Within r2SCAN+rVV10, the etch step HCl(g) → Cl (on 1 Hf) + H (on 1 O), with the surface's Hf-F and Hf-F formed, and O-Hf and Hf-F parted (HCl splitting its H-Cl bond, starting over Hf and O) on fluorinated monoclinic HfO2(-111), with 18.3 F per nm² (1.31 nm² cell) (remark: the saddle covers only a later part of the step; the surface is metastable, as it has a lower form) is found to have a r(Cl-H) at the TS, bond broken of 1.59 Å and a lower bound on the imaginary-mode wavenumber of the transition state of 462 cm⁻¹.